Simulation summary

bare tungsten(110), reaction [C4H12NSi]* + MoCp2H2 → H* + [C4H12NSi]MoH(C5H5)2* (MoCp2H2 = bis(cyclopentadienyl)dihydridomolybdenum) at a full inhibitor layer of bis(dimethylamino)dimethylsilane (bound by SiMe2(NMe2)2 → SiC4H12N* + C2H6N*; 1.3 per nm²), 1.48 nm² supercell, gas pressure 10 Pa by transition-state theory on optB88-vdW//r2SCAN+rVV10 (remark: not checked against measurements; from a constrained structure, not a true saddle; with estimated vibrations) -> log10 of the rate constant of the reaction from the adsorbed state in s⁻¹ (250 °C) -15.7
amorphous SiO2 surface with an OH density of 4.1 nm⁻², reaction O-H* + Hf(MeCp)2Me(OMe) → O-Hf(MeCp)2(OMe)* + CH4 (Hf(MeCp)2Me(OMe) = methoxo(methyl)bis(methylcyclopentadienyl)hafnium) at a full inhibitor layer of trimethoxy(propyl)silane (bound by Si(nPr)(OMe)3 + H* → SiC5H13O2* + CH4O; 2.8 per nm²), 1.45 nm² supercell, gas pressure 10 Pa by transition-state theory on HSE06-D3(BJ)//r2SCAN+rVV10 (remark: not checked against measurements; a structure isn't fully relaxed; from a constrained structure, not a true saddle; one patch of a glass that a learned potential made; the slab has a lower form; with estimated vibrations) -> log10 of the rate constant of the reaction from the adsorbed state in s⁻¹ (250 °C) -31.3
amorphous Al2O3 surface with an OH density of 7.2 nm⁻², reaction CoCp(CO)2 → Co(C5H5)(CO)* + CO (CoCp(CO)2 = dicarbonyl(cyclopentadienyl)cobalt), 1.11 nm² supercell, gas pressure 10 Pa by transition-state theory on HSE06-D3(BJ)//r2SCAN+rVV10 (remark: r2SCAN+rVV10 missed its lab check on sticking probabilities; includes a surface proton's move; its electronic state is in doubt; one patch of a glass that a learned potential made; the slab has a lower form; with estimated vibrations) -> log10 of the rate constant of the reaction from the adsorbed state in s⁻¹ (250 °C) 1.0
bare (100)-oriented Si surface reconstructed into a p(2×2) pattern of tilted dimers, reaction PH2(tBu) → PH2* + tBu* (PH2(tBu) = (tert-butyl)phosphine), 1.18 nm² supercell, gas pressure 10 Pa by transition-state theory on optB88-vdW//r2SCAN+rVV10 (remark: r2SCAN+rVV10 missed its lab check on sticking probabilities; a higher saddle may lie on the way; a lower path may exist; with estimated vibrations) -> log10 of the rate constant of the reaction from the adsorbed state in s⁻¹ (250 °C) -0.7
bare TiN(100) surface, reaction HfCl4 → HfCl4* (between the inhibitors) at a full inhibitor layer of ethanol (bound by EtOH → C2H5O* + ½ H2; 6.7 per nm²), less one molecule per cell,, 1.78 nm² supercell, gas pressure 10 Pa by transition-state theory on optB88-vdW//r2SCAN+rVV10 (remark: not checked against measurements; from a constrained structure, not a true saddle; the top may be a constrained point on the way into the layer; with estimated vibrations) -> log10 of the rate constant of the reaction from the adsorbed state in s⁻¹ (250 °C) 9.5
amorphous Si3N4 with 4.3 NH2 and 4.3 NH per nm², reaction [C5HF6O2]* + MoCl5 → Cl* + [C5HF6O2]MoCl4 at a full inhibitor layer of hexafluoroacetylacetone (enol) (bound by Hhfac + NH2* → C5HO2F6* + NH3; 1.7 per nm²), less one molecule per cell,, 1.16 nm² cell, gas at 10 Pa by transition-state theory on HSE06-D3(BJ)//r2SCAN+rVV10 (remark: not checked against measurements; a higher saddle may lie on the way; its edge-sharing tetrahedra may be unusually reactive; one patch of a glass that a learned potential made; other bonds change too; the slab has a lower form; with estimated vibrations) -> log10 of the rate constant of the reaction from the adsorbed state in s⁻¹ (400 °C) -4.1
bare ruthenium(0001), reaction Ru(chd)(CO)3 → Ru(chd)(CO)2* + CO* (Ru(chd)(CO)3 = tricarbonyl(1,3-cyclohexadiene)ruthenium) at a full inhibitor layer of ethanol (bound by EtOH → C2H5O* + ½ H2; 5.7 per nm²), less one molecule per cell,, 1.57 nm² supercell, gas pressure 10 Pa by transition-state theory on optB88-vdW//r2SCAN+rVV10 (remark: not checked against measurements; from a constrained structure, not a true saddle; the inhibitors move aside, over an unknown barrier; the rate leaves out the wait in a deeper state, so may be far too fast; the top may be a constrained point on the way into the layer; with estimated vibrations) -> log10 of the rate constant of the reaction from the adsorbed state in s⁻¹ (250 °C) -0.8
amorphous TiO2 surface with an OH density of 4.1 nm⁻², reaction Hf(NMe2)4 → Hf(NMe2)3* + NMe2* (Hf(NMe2)4 = tetrakis(dimethylamido)hafnium), 1.46 nm² supercell, gas pressure 10 Pa by transition-state theory on optB88-vdW//r2SCAN+rVV10 (remark: r2SCAN+rVV10 missed its lab check on sticking probabilities; one patch of a glass that a learned potential made; with estimated vibrations) -> log10 of the rate constant of the reaction from the adsorbed state in s⁻¹ (250 °C) 7.3